Calculated properties

Crystal  Space group  Method  Result
Cs₂HgSe₂O₆  R-3m  r2SCAN meta-GGA  B0 41 GPa
TaAsF₈  P2₁/m  r²SCAN+D4  heat of formation -3.0 eV atom⁻¹
Gd₂GeWO₈  I-4  r2SCAN meta-GGA  net magnetization 0.0 μ_B/atom
Au₂ZrSc  Pm  r2SCAN meta-GGA  volume 20 Å3/atom